Calculated properties

| Crystal | Symmetry | Method | Result |
|---|---|---|---|
| monoclinic RbNbP2O8 | C2/m | PBEsol | lowest optical phonon frequency at Γ (imaginary shown as negative) 20.85 1/cm; direction-averaged optical dielectric constant 3.201; direction-averaged n(0) 1.789 |
| NiMn2TiO6 | R3 | PBEsol | lowest optical phonon frequency at Γ (imaginary shown as negative) 174.6 1/cm |
| Nb2Fe7 | Fmmm | PET-OMat-S (machine-learned potential) | lowest optical phonon frequency at Γ (imaginary shown as negative) 78.30 1/cm |
| tetragonal Ca4Au3Sb | I4/mmm | PET-MAD-S 1.6 (machine-learned potential) | lowest optical phonon frequency at Γ (imaginary shown as negative) 39.54 1/cm |